formula & space group & case & functional & remark & result \\
\hline
low-density non-crystalline InGaZnO4 (mass density 4.75 g/cm³) & - & O atom (neighbours Ga at 1.93 Å (which has 5 O), In at 2.09 Å (5 O), In at 2.11 Å (6 O), In at 2.16 Å (6 O); 3.86 Å from the defect) at interstitial H (charge -1; as H on metal; nearest metals In at 1.9 Å, Zn at 1.9 Å, In at 2.3 Å, Ga at 3.1 Å and In at 3.3 Å) & r2SCAN ΔSCF & not checked against measurements; a learned potential made the glass; usually not the lowest form at this charge; includes a lasting rearrangement of the glass; without the cell's charged background, about 0.2 eV higher per unit of positive charge & O 1s core-level binding energy shift relative to the O average in the defect-free film -0.69 eV \\
Ru(0001) with 1 ML of H in fcc sites & - & O atom (bonded to Ru; one of 2 alike) of intact adsorbed RuO4, θ = 0.99 nm⁻² & r2SCAN ΔSCF on r2SCAN+rVV10 geometries & not checked against measurements; at best metastable, as a reacted form is lower; a charge-transfer final state, so the main line may lie higher & O 1s XPS chemical shift referenced to O bonded to Ru in the free RuO4 molecule after addition of the adsorbate-free surface's work function -5.10 eV; O 1s final-state shift (screening part only) vs. Ru-bonded O in RuO4(g), after adding the adsorbate-free surface work function -3.43 eV \\
SiO2/Si(001) structure after nitridation & - & O atom (bonded to 2 Si at 1.60 to 1.61 Å with an angle of 133°; 5.4 Å into the amorphous SiO2 from the interface) in a stack & HSE06 ΔSCF & atoms' shifts narrowly missed their lab check; one small model of the interface & O 1s BE shift (reference: mean peak position inside the amorphous SiO2 film) 0.02 eV \\
monoclinic hafnium oxide & No. 14 & vacant O site next to a C-on-O substitution (Va(O)–C(O)), charge -2, on the O site with 4 Hf at 2.14 to 2.25 Å, atom: O with 3 Hf at 1.99 to 2.16 Å, 2.6 Å from the defect & PBEsol ΔSCF on r2SCAN geometries & such values missed their lab check & O 1s binding energy shift with respect to the corresponding site in the pristine bulk -0.76 eV; O 1s core-level shift with respect to the site-averaged pristine bulk value -0.99 eV \\
α-quartz silica & No. 154 & B interstitial (B(i)), charge -1, atom: O with 1 B at 1.31 Å and 1 Si at 1.78 Å, part of the defect & HSE06 ΔSCF on r2SCAN geometries & such values missed their lab check & O 1s core-level shift relative to the perfect crystal -2.39 eV \\
2×1-reconstructed Si(100) slab with both atoms of every dimer singly Cl-terminated & - & O atom (in CH2O2; bonded to H and C) of reacted HCOOH (inserted into a surface Si-Si bond), θ = 0.85 nm⁻² & r2SCAN ΔSCF on r2SCAN+rVV10 geometries & not checked against measurements; other products may be lower & O 1s core-level shift (CLS) from the O with H and C as bonded neighbors in an isolated HCOOH molecule -2.23 eV; initial-state part of the O 1s shift (relative to O bonded to H and C in gaseous HCOOH) 0.16 eV; final-state (screening) part of the O 1s shift (relative to O bonded to H and C in gaseous HCOOH) -2.39 eV \\
amorphous 5:1:3 indium-gallium-zinc oxide & - & O atom (neighbours Zn at 1.99 Å (which has 4 O), In at 2.13 Å (5 O), In at 2.15 Å (5 O), In at 2.19 Å (5 O); 2.43 Å from the defect) at an O vacancy holding one H (charge +1; as H on metal; the missing O was bonded to 3 In and 1 Zn; nearest metals In at 2.0 Å, In at 2.4 Å, In at 2.5 Å, Zn at 2.9 Å and In at 3.4 Å) & r2SCAN ΔSCF & not checked against measurements; a learned potential made the glass; the structure isn't a minimum in HSE06; without the cell's charged background, about 0.2 eV higher per unit of positive charge & O 1s core-level binding energy shift relative to the O average in the defect-free film 0.18 eV \\
β-Ga2O3 & C2/m & Ge on Ga's site next to interstitial O, charge +1, on the Ga site with 6 O at 1.94 to 2.08 Å and the O site with 3 Ga at 1.84 to 1.94 Å, atom: O with 1 O at 1.43 Å and 2 Ga at 1.87 to 1.93 Å, bonded to the defect's own O & r2SCAN ΔSCF & such values missed their lab check & O 1s binding energy shift with respect to the corresponding site in the pristine bulk 2.52 eV; O 1s core-level shift with respect to the site-averaged pristine bulk value 2.30 eV; initial-state term of ΔEB(O 1s) (defective minus perfect crystal, same site) 2.34 eV; final-state contribution to the O 1s core-level shift relative to the same site in the perfect crystal 0.18 eV \\
alpha-Al2O3 & R-3c & Si on Al's site next to interstitial H, charge 0, atom: O with 1 Si at 1.75 Å and 3 Al at 1.91 to 2.05 Å, 1.8 Å from the defect & r2SCAN ΔSCF & such values missed their lab check & O 1s core-level shift relative to the perfect crystal 0.89 eV; O 1s initial-state CLS vs. defect-free bulk 0.93 eV; core-hole screening component of the oxygen 1s XPS chemical shift vs. the defect-free crystal -0.04 eV \\
amorphous 2:2:1 indium-gallium-zinc oxide & - & O atom (neighbours Ga at 1.89 Å (which has 5 O), In at 2.06 Å (6 O), In at 2.25 Å (5 O)), quenched sample no. 6, free of defects & LAK ΔSCF on r2SCAN geometries & not checked against measurements; a learned potential made the glass & O 1s core-level binding energy shift relative to the O average in the defect-free film -0.24 eV \\
clean RuAl(110) slab & - & O atom (bonded to Ru, and to Al and 2 Ru of the surface; one of 4 alike) of intact adsorbed RuO4, θ = 1.00 nm⁻² & PBEsol ΔSCF on r2SCAN+rVV10 geometries & not checked against measurements; partly dissociated, with a bond stretched by over 18%; at best metastable, as a reacted form is lower & O 1s XPS chemical shift referenced to O bonded to Ru in the free RuO4 molecule after addition of the adsorbate-free surface's work function -4.16 eV \\
amorphous In-Ga oxide (In:Ga = 1:5) & - & O atom (neighbours Ga at 1.83 Å (which has 4 O), Ga at 1.88 Å (4 O), Ga at 2.14 Å (5 O)), defect-free, quenched sample 2 & r2SCAN ΔSCF & not checked against measurements; a learned potential made the glass & O 1s core-level binding energy shift relative to the O average in the defect-free film 0.12 eV \\